First-principles data

When Ta₂Ti₅ (space group C2/m) is calculated with GGA-PBEsol, the electronic density of states near the Fermi level (within about 0.2 eV) is 1.952 states/eV per atom.
We ran GGA-PBEsol on CHfN₄Nb₄ (space group R3m) and found that its electronic density of states near the Fermi level (within about 0.2 eV) is 0.400 states/eV per atom.
We ran rSCAN on CrSi (space group P2₁/c) and found that its electronic density of states near the Fermi level (within about 0.2 eV) is 0.638 states/eV per atom.
We ran GGA-PBEsol on GeMnSe₄ (space group C2/m) (lattice parameters set to MnGeS₄ values) and found that its electronic density of states near the Fermi level (within about 0.2 eV) is 0.348 states/eV per atom, its electron spin polarization in an energy window around EF is -5.38 % and its largest local spin magnetic moment μ_spin is 2.961 μB.